DFT results

Crystal & Symmetry & Case & Method & Remark & Result \\
\hline
elementary step AlH$_{3}$* + ScCl$_{3}$* → AlH$_{3}$Cl* + ScCl$_{2}$* on Al/Sc-terminated Al$_{3}$Sc(111) & - & - & rev-vdW-DF2 & this method puts whole depositions too far uphill & reaction energy at infinite separation of the adsorbed species 1.06 eV \\
H interstitial in amorphous In-Ga-Zn-O (In:Ga:Zn = 2:3:1) & - & simulation cell of 174 atoms, sample ID 5 & DFT-r2SCAN & a learned potential made the glass; the activation energy is too high, to judge by measurements & minimax barrier for long-range diffusion starting at the lowest-energy site, charge state +1 1.61 eV \\
polar orthorhombic (Pca21) HfO2 with Y on 6.25% of the cation sites, Sc on 6.25% of the cation sites and compensating vacancies on 3.12% of the O sites & - & stress-free, one quasi-random Hf28Y2Sc2O62 cell, lowest unconstrained path found for polarization reversal in 32 formula units & HSE06 on r2SCAN+rVV10 geometries & - & computed VBM–CBM gap (at the transition state) 5.8 eV \\
transfer of one H atom from adsorbed cyclo[CH(SiH)CHCHCHCH] to the surface, giving cyclo[CH(Si)CHCHCHCH]*, on the silicon-terminated (110) facet of Mo$_{3}$Si & - & - & harmonic transition-state theory on optB88-vdW//rev-vdW-DF2 & the same calculation in rev-vdW-DF2 missed its lab check on barriers & base-10 logarithm of the forward reaction rate constant in s⁻¹ at 200 °C 10.1; base-10 logarithm of the forward reaction rate constant in s⁻¹ at 300 °C 10.7; base-10 logarithm of the forward reaction rate constant in s⁻¹ at 400 °C 11.1 \\
an adlayer of atomic Si on Ni-terminated δ-Ni2Si(100) (axes b < a < c) & - & 1.05 nm² cell & RPBE//rev-vdW-DF2 & not checked against measurements; the surface itself rearranges; at best metastable in rev-vdW-DF2 & mean formation energy per adsorbate at 21.0 per nm², against SiH$_{4}$(g) and H$_{2}$(g) 0.10 eV \\
melt-quenched amorphous InGaZnO$_{4}$ (quench rate 3 K/ps) & - & Zn atom (bonded to 4 O at 1.88 to 2.02 Å), defect-free, melt-quenched sample 4 & LAK on r2SCAN geometries & such values missed their lab check; a learned potential made the glass & ⁶⁷Zn quadrupole coupling constant (C_Q) -19.5 MHz \\
glassy Nb$_{2}$O$_{5}$ & - & reaction Nb-O + H2O → Nb-OH + H-O of one molecule with one Nb-O bond, attack on Nb bonded to 5 O, cleaving one typical 1.91 Å bond to O that bridges 2 Nb at 151° & r2SCAN+rVV10 & this method missed its lab check on reaction energies; a learned potential made the glass; other bonds change too; the search is unsure in glasses with a metal; the attacked bond doesn't fully break & ΔE$_{rxn}$ (vs. free molecule + empty glass, negative = favourable) -0.59 eV \\
monoclinic HfO2 & P21/c & Si on Hf's site, charge -2, no free-carrier scattering, 1e20 defects/cm³ & r2SCAN + T-matrix and Boltzmann transport & this method missed its lab check on dopants that give free carriers; the defect's scattering is probably a little low; the host's anharmonic force constants fit less well than usual & avg. phonon-defect scattering rate (ΔIFC only, f = 1.5 THz) 6.4 ns⁻¹; avg. phonon-defect scattering rate (ΔIFC only, f = 2 THz) 29 ns⁻¹; avg. phonon-defect scattering rate (ΔIFC only, f = 3 THz) 85 ns⁻¹; avg. phonon-defect scattering rate (ΔIFC only, f = 4 THz) 71 ns⁻¹; avg. phonon-defect scattering rate (ΔIFC only, f = 6 THz) 76 ns⁻¹; avg. phonon-defect scattering rate (ΔIFC only, f = 8 THz) 100 ns⁻¹ \\
gas-phase reaction YCp3(PH3) → YCp3 + PH3 & - & - & a collision-limit estimate on r2SCAN-D4//PBE0-D3(BJ) & not checked against measurements & log10 k$_{∞}$ (s⁻¹), upper bound, 200 °C 11.9; log10 k$_{∞}$ (s⁻¹), upper bound, 300 °C 12.8 \\
Cr3Si-type Mo$_{3}$Al & - & no grain boundaries, completely diffuse surface scattering, orientation average & r2SCAN + a Boltzmann size-effect model & not checked against measurements; its bulk resistivity comes from a calculation that missed its lab check & thin-film resistivity at 295 K and 5 nm thickness 35.2 μΩ cm; thin-film resistivity at 295 K and 10 nm thickness 28.1 μΩ cm; thin-film resistivity at 295 K and 20 nm thickness 24.4 μΩ cm; thin-film resistivity at 295 K and 50 nm thickness 22.4 μΩ cm \\
alpha-quartz silica & P3$_{2}$21, trigonal & As$_\text{Si}$-V$_\text{O}$ pair, spin-polarized, total moment 1 μB at charge state 0 and 0 μB at charge state -1 & DFT-HSE06 & such values missed their lab check & photoluminescence linewidth at 0 K for recombination of a conduction-band electron with the defect in charge state 0 0.61 eV; spectral width of the emission at T = 0 K (h⁺ capture, initial q = -1) 0.60 eV \\
near-interfacial V_O in an amorphous HfO$_{2}$/InGa$_{3}$Zn$_{2}$O$_{8}$ bilayer, both layers amorphous & - & 0.7 Å into the amorphous InGa3Zn2O8 from interface 1, total charge +2, reaction: H in the O vacancy + H on a nearby anion → the vacancy + H2 & DFT-HSE06 & one path at one site in one model; the H2 is bound to the site; the end is hardly a minimum; the reactants have a lower arrangement; not checked against measurements & energy of reaction (final minus initial state) 1.10 eV \\
a-WO$_{3}$ surface (4.1 OH nm⁻²) representing the native oxide of tungsten & - & reaction Ru(tmm)(CO)3 → Ru(tmm)(CO)2* + CO (Ru(tmm)(CO)3 = tricarbonyl(trimethylenemethane)ruthenium) at a full inhibitor layer of acetic acid (bound by AcOH + OH* → C2H3O2* + H2O; 3.4 per nm²), less one molecule per cell,, lateral cell area: 1.46 nm² & rev-vdW-DF2//r2SCAN+rVV10 & not checked against measurements; from a constrained structure, not a true saddle; one patch of a glass that a learned potential made & apparent barrier (transition state vs. separated reactants) 1.17 eV; activation energy from the adsorbed state 1.82 eV; transition-state destabilization by the inhibitor (positive if raised), inhibited minus uninhibited surface at their respective best sites 0.11 eV \\
conversion of surface-bound Me-amd and N$_{2}$H$_{4}$ into surface-bound HMe-amd and NH$_{2}$NH on ruthenium (10$\bar{1}$5) & - & HMe-amd: N,N'-dimethylacetamidine, Me-amd: N,N'-dimethylacetamidinate & harmonic transition-state theory on RPBE//rev-vdW-DF2 & - & log10 k$_{fwd}$ (s⁻¹ per site, unit coverages) at 200 °C -0.7; log10 k$_{fwd}$ (s⁻¹ per site, unit coverages) at 300 °C 1.4; log10 k$_{fwd}$ (s⁻¹ per site, unit coverages) at 400 °C 2.9; log10 of the backward rate constant in site⁻¹ s⁻¹ at 300 °C and unit coverages 5.4 \\
Mo in place of one Ir atom 0.3 Å below the Al/Ir-terminated IrAl(110) surface & - & - & rev-vdW-DF2 & run without spin, though it may be magnetic & height of the molybdenum atom over the uppermost atoms of the pristine surface -0.09 Å; off-site relaxation distance of molybdenum 0.17 Å; shortest Mo–Al distance 2.69 Å; shortest Mo–Ir distance 2.72 Å; Bader charge on Mo -0.02 e; max. host atom displacement 0.30 Å \\
dissociative attachment process e + ReF$_{4}$ → F⁻ + ReF$_{3}$ in the gas phase & - & - & B2GP-PLYP-D3(BJ)//ωB97X-D3(BJ) & not checked against measurements & thermochemical reaction threshold ΔE(0 K) 1.24 eV \\
a free-standing (101) film of 6 cation layers cut from tetragonal (P42/nmc) HfO2 & - & indexed on a 3.6 × 3.6 × 5.2 Å cell, bare, doped with 2 Dy for Hf and 1 O vacancy per 45 Å² cell, dopants in the second cation layer & r2SCAN on r2SCAN+rVV10 geometries & the same calculation in r2SCAN+rVV10 missed its lab check; the doped film is only metastable; the doped film is only metastable with the dopants in the middle & segregation energy from the film's middle (negative if favorable) -0.493 eV per Dy \\
Si-doped GaAs (F-43m, 6.25% of As sites substituted, 1.4×10²¹ cm⁻³) & - & host at its undoped r2SCAN lattice constants, with an ordered array of neutral impurities & DFT-r2SCAN & not checked against measurements & computed bandgap shift caused solely by the dopants' lattice strain 0.017 eV \\
Ar + K system (two neutral atoms in free space) & - & state: lowest found, energy reference: free atoms & scalar-relativistic ωB97M-V & not checked against measurements & interaction energy at a separation of 1.6 Å 14.99 eV; interaction energy at a separation of 1.8 Å 7.797 eV; interaction energy at a separation of 2 Å 3.939 eV; interaction energy at a separation of 2.2 Å 1.956 eV; interaction energy at a separation of 2.4 Å 0.969 eV; interaction energy at a separation of 2.6 Å 0.489 eV \\
the gas-phase ion-pair formation e⁻ + FeO(OH)2 → FeO(OH)⁺ + OH⁻ + e⁻ & - & - & CCSD(T)//ωB97X-D3(BJ) & not checked against measurements; some of this molecule's thresholds have a large triples correction; spin-contaminated & thermochemical reaction threshold ΔE(0 K) 10.85 eV \\
adsorbate-free Cu(111) & - & surface Cu atom (bonded to 9 Cu, and to Hf of the adsorbate; 0.1 Å below the adsorbate-free surface's top heavy atom) beside the adsorbed product of the step HfCl4 → HfCl3* + Cl*, adsorption density 1.14 nm⁻² & PBEsol ΔSCF on r2SCAN+rVV10 geometries & its lab check passed, but had no case like this; the product may have lower forms & Fermi-referenced Cu 2p3/2 XPS binding energy calibrated to a single measured peak 933.26 eV; Cu 2p3/2 binding energy shift relative to the substrate peak 0.44 eV \\
Cr single atom on pristine 1T-phase SnS$_{2}$ monolayer, free-standing & - & - & r2SCAN+rVV10 & this method missed its lab check & −ΔE$_{ads}$ at the most stable site, relative to the free atom 3.20 eV; E$_{TS}$ − E$_{free}$ atom for penetration through the sheet -0.43 eV; most favourable site energy per Cr atom relative to bulk Cr 0.55 eV; E$_{f}$ of the penetration transition state (μ_Cr = bulk Cr) 3.32 eV \\
the reaction Cu(P(CH3)3)(acac)* → Cu(acac)* + P(CH3)3* on Al-terminated θ-CuAl2(001) & - & acac: acetylacetonate & optB88-vdW//rev-vdW-DF2 & the same calculation in rev-vdW-DF2 missed its lab check; the barrier may be far too high, as the path may not begin at the reactant's lowest pose & E$_{TS}$ − E(gas-phase reactant) -3.38 eV \\
the reaction HCOOH* → CHOH* + O* on Mo(110) precovered with 10.7 O per nm² & - & 1.12 nm² cell & optB88-vdW//rev-vdW-DF2 & not checked against measurements; the layer rearranges into a lower form than its reference; the layer has a lower arrangement that the search missed & reaction energy at infinite separation of the adsorbed species -0.91 eV \\